Calculated properties

| Compound | Space group | Method | V/N [A^3/atom] |
|---|---|---|---|
| Hf₂Ti₂C₃ | C2/m | r2SCAN+rVV10 | 12.9 |
| MgZnTeSe | P3m1 | DFT (r2SCAN) | 27.6 |